First-principles data

Calculations on Mg on C's site in C in Fd-3m with DD-RSH-CAM yield a nearest-neighbour distance dNN of Mg (neighbour: C), charge +1 of 1.86 Å, a Mg off-site displacement, q = +1 of 0.03 Å, a nearest-neighbour distance dNN of Mg (neighbour: C), charge 0 of 1.84 Å, a Mg off-site displacement, q = 0 of 0.03 Å, a nearest-neighbour distance dNN of Mg (neighbour: C), charge -1 of 1.82 Å and a Mg off-site displacement, q = -1 of 0.01 Å.
With HSE06, we obtain for Mg incorporated on the C sublattice (Mg_C) in 4H-carborundum (lattice site of multiplicity 2 and Wyckoff letter a, bonded to 4 Si, bond lengths averaging 1.89 Å) a nearest-neighbour distance dNN of Mg (neighbour: C), charge +4 of 2.12 Å, a Mg off-site displacement, q = +4 of 1.05 Å, a nearest-neighbour distance dNN of Mg (neighbour: C), charge +3 of 2.15 Å, a Mg off-site displacement, q = +3 of 1.00 Å, a nearest-neighbour distance dNN of Mg (neighbour: Si), charge +2 of 2.28 Å and a Mg off-site displacement, q = +2 of 0.75 Å.